{"formula": "ZrPt₃S₃Se₅", "sg": "Pm, No. 6", "case": "substitutional phosphorus on the sulfur site (P_{S}) (next to 2 Pt and 1 Zr), 1 in 6", "xc": "HSE06+D3(BJ)", "computed widest gap in the density of states around EF [eV]": 0.285, "computed HOMO-LUMO energy gap ΔEHL [eV]": 0.000}
{"formula": "Fr₂WBr₆", "case": "slab model of the (111) surface, about 12 Å thick (on the ordered crystal's own axes), with I for the outermost Br", "xc": "PBEsol", "DOS within ~0.2 eV of EF [states/eV per atom]": 1.170}
{"formula": "rhombohedral germanium telluride", "case": "substitutional lead on the germanium site (Pb_{Ge}), 1 in 27", "xc": "r2SCAN", "a-axis length [angstrom]": 4.201, "volume change per atom [%]": 1.228}
{"formula": "MgCuAs", "sg": "P3m1, No. 156", "case": "(112̄0)-oriented surface, 6.2 Å film", "xc": "HSE12s", "computed bandgap [eV]": 0.73}